Calculated properties

| formula | space group | case | theory | remark | result |
|---|---|---|---|---|---|
| cubic Y2O3 | - | Sc_Y, in its lowest form at each charge | DD-r²SCAN | not checked against measurements | (0/1-) thermodynamic transition level above the valence band edge 6.20 eV; dε(0/-1)/dP, referenced to the VBM 21 meV/GPa; pressure derivative of the (0/-1) level depth below the conduction-band minimum 8 meV/GPa |
| gas-phase dissociative ionization e⁻ + Ta(NtBu)(NH2) → Ta(NH2)⁺ + NtBu + 2 e⁻ | - | - | CCSD(T)//ωB97X-D3(BJ) | not checked against measurements; a large triples correction; spin-contaminated; a ground state's spin is unsure | thermochemical onset at 0 K 13.11 eV |
| loss of one H atom from adsorbed CH3CH2OH to the Mo(110) surface, leaving CH3CHOH* and H*, at a PF3 precoverage of 3.6 per nm² | - | 1.12 nm² cell | rev-vdW-DF2 | - | C–H distance in the transition state, breaking bond 1.55 angstrom; ν_imag of the transition state (magnitude, slab frozen) 986 cm-1; net charge on the adsorbate at the saddle point (Bader partitioning) -0.28 e; ΔE_ZPE‡ for the forward reaction -0.20 eV |
| amorphous In-Ga mixed oxide with a molar In-to-Ga ratio of 1:2 | - | In atom (bonded to 6 O at 2.11 to 2.47 Å), defect-free, quenched sample 5 | r²SCAN with semicore states | such values missed their lab check, which had only other elements; a learned potential made the glass | indium-115 quadrupolar coupling C_Q 318 MHz |
| clean Rh(111) single-crystal surface | - | ordered monolayer of the carboxylic acid C7H6O2 (R-COOH → RCOO* + ½ H2, R = phenyl), 3.22 molecules per nm², 1 per cell | BEEF-vdW on rev-vdW-DF2 geometries | not checked against measurements | grafting energy per molecule from the vapour onto the ungrafted surface (favourable when negative) -0.78 eV; work function Φ of the uncoated substrate 5.37 eV |
| amorphous mixed oxide of indium, gallium and zinc in the atomic proportions 3:2:1 | - | In atom (bonded to 5 O; to 6 O without the defect; 2.43 Å from the defect) at an O vacancy (charge 0; the missing O was bonded to 2 In, 1 Ga and 1 Zn; nearest metals In at 1.7 Å, Ga at 1.8 Å, Zn at 2.2 Å, In at 2.4 Å and In at 3.4 Å) | HSE06 on r²SCAN geometries | such values missed their lab check, which had only other elements; a learned potential made the glass | indium-115 quadrupolar coupling C_Q -279 MHz |
| amorphous mixed oxide of indium, gallium and zinc in the atomic proportions 4:2:3 | - | O atom (neighbours Zn at 1.93 Å (which has 5 O), In at 2.06 Å (6 O), In at 2.07 Å (5 O)), defect-free, quenched sample 5, 1 eV broadening, energy scale calibrated to ZnO's measured peak | LAK with a full core hole on r²SCAN geometries | such values missed their lab check; a learned potential made the glass | O K-edge absorption threshold (taken at a cross-section of 0.25 Mb) 531.54 eV; center of mass of the O K-edge XAS spectrum between 528 and 548 eV 538.44 eV; E_peak (O K-edge XAS, peak 1 of 3) 533.0 eV; O K-edge absorption peak energy (2nd of 3 peaks) 536.0 eV; O K-edge XANES peak position (peak 3 of 3) 538.3 eV |
| hydroxylated α-cristobalite SiO2(101) (single silanols, 4.9 OH/nm²) | - | band of the Hf-O stretch of OH bonded to Hf (mixed with the bend of OH bonded to Hf; the higher in wavenumber of 2 such; one mode per cell) at the reacting site before the step Hf-O-H* + ZrCl4 → Hf-O-ZrCl3* + HCl (earlier: HfCl4 binds at O-H and loses Cl as HCl, then H2O replaces the grafted group's Cl with OH, releasing HCl (three times)), 1.6 nm² cell | r²SCAN+rVV10 | such values missed their lab check in r2SCAN+rVV10; less sure, as it couples to atoms that were held | harmonic normal-mode frequency 616 cm-1 |
| gaseous NF2 | - | name: nitrogen difluoride | binary-encounter-Bethe (BEB) theory on G0W0 levels//ωB97X-D3(BJ) | not checked against measurements | total ionization cross section at an incident electron energy of 200 eV 3.72 Å²; total ionization cross section at an incident electron energy of 500 eV 2.49 Å²; total ionization cross section at an incident electron energy of 1000 eV 1.59 Å² |
| silicon-rich hydrogenated amorphous silicon nitride (SiN:H) with 13% H (modelled as Si52N56H16) | - | reaction Si-Si + H2 → Si-H + H-Si of one molecule with one Si-Si bond, at one 2.37 Å bond picked as typical, with the attacked Si bonded to 1 H, 2 N and 1 Si, and the leaving Si to 2 N and 2 Si at angles of 105°, 115° and 124° to the bond | r²SCAN+rVV10 | the glass is a bond-switching model; other bonds change too; the highest of 2 saddles; rough, as the saddle's unstable mode wasn't resolved; a higher saddle may lie on the way | zero-point correction to ETS, with the free gas and the empty glass as reference 0.13 eV |
| wurtzite AlN | P63mc, #186 | (Si_Al + Hf_Al) complex, charge +1, spin 1/2, about C1 symmetry, nucleus: Al with 4 N at 1.87 to 1.95 Å, 3.26 Å from the atom with the most spin | DD-PBE0 on HSE06 geometries | sensitive to the k-mesh | ²⁷Al CQ 4.20 MHz; ∫(ρ↑ − ρ↓) dV over the atom's Voronoi cell 0.010 electrons |
| hydrolytic Hf–N bond cleavage with H3O⁺ in acidic aqueous solution (oxidised hafnium nitride surface modelled as a HfF3-NHHf(OH)3 cluster) | - | 3 further explicit waters, etchant at 1 mol/L, hydrolysis | LC-ωPBE-D3(BJ)/SMD//B3LYP-D4 | this method missed its lab check; includes the metal's uptake of water; the metal may hold too few waters; forms with a further bridge, which can be much lower, were left out | ΔGRC relative to isolated reactants (T = 25 °C) -216.9 kJ/mol; Gibbs free energy of activation for Hf–N bond cleavage at 25 °C relative to the separated reactants -139.8 kJ/mol; product-complex free energy at 25 °C, referenced to the free reactants -257.9 kJ/mol |
| hydroxylated anatase TiO2(001) surface (4.7 terminal OH/nm²) | - | O atom (bonded to H and C; accepting an H bond from O, donating 2 H bonds to O) of intact adsorbed acetylacetone (enol), coverage 0.78 per nm² | r²SCAN ΔSCF on r²SCAN+rVV10 geometries | the real surface's full reconstruction is left out | O 1s binding energy (referenced to the vacuum level of the adsorbate-free surface, calibrated to one measured line) 539.04 eV; O 1s chemical shift referenced to the substrate's own O 1s line 3.39 eV; ΔBE_initial(O 1s) vs. substrate peak 1.59 eV; screening component of the substrate-referenced oxygen 1s binding-energy shift 1.80 eV |
| gaseous MoO(CH3N(CH3)NH)Cl2 | - | - | ωB97M-V//ωB97X-D3(BJ) | - | lowest-energy spin multiplicity 2 |
| gaseous InOF | - | name: fluorooxoindium | binary-encounter-Bethe (BEB) theory on G0W0 levels//ωB97X-D3(BJ) | this method missed its lab check | peak electron-impact total ionization cross section (TICS) 7.30 Å² |
| HfO2 | Pca21 | N on O's site next to N on O's site, charge +3, at a 3-fold site of O and a 4-fold site of O, C1 symmetry, local vibrational mode: the only one, mainly a stretch of N-N | RPBE at r²SCAN's lattice | its lab check passed, but had no case like this | mode frequency (harmonic) 1844 cm-1 |